First-principles data

We ran r2SCAN on r2SCAN+rVV10 geometries on C-for-N substitution at the (213̄0) 180° domain wall of wurtzite-structure AlN (IDB* with kinks every 2½ cells, wall stepping by motion of these kinks, +4% biaxial strain perpendicular to the polar axis, charge state -1, one defect per 83 Å² of wall area) (remark: not checked against measurements) and found that its activation energy for motion of an equal area of pristine domain wall is 0.678 eV.